Within DFT-r2SCAN, an O atom (bonded to 2 Ga and 1 Zn; 2.91 Å from the defect) at an O vacancy (charge 0; the missing O was bonded to 2 In and 1 Ga; nearest metals Ga at 1.4 Å, In at 1.7 Å, In at 2.3 Å, Ga at 3.3 Å and Zn at 3.8 Å) in reduced-density amorphous InGaZnO4 (ρ = 4.75 g cm⁻³) (remark: not checked against measurements; a learned potential made the glass; with the core hole its sign may differ) is found to have an initial-state chemical shift of the O 1s binding energy from its mean in the defect-free film of 0.00 eV and a change in the atom's initial-state O 1s binding energy on introducing the defect of 0.14 eV.

(benzene)(1,3-cyclohexadiene)ruthenium adsorbed on methylated amorphous SiO2 with 2.8 Si-CH3/nm² and 1.4 OH/nm² (model of SiOCH) (1.45 nm² cell) was studied in r2SCAN+rVV10 (remark: one patch of a glass that a learned potential made; the slab may have a lower form), where its supercell dipole moment change due to adsorption, positive when the positive end points to the vacuum equals 0.13 e Å, its ZPVE contribution to the adsorption energy equals 0.05 eV and its entropy of adsorption in the harmonic approximation at 250 °C and 1 bar equals -194 J/(mol K).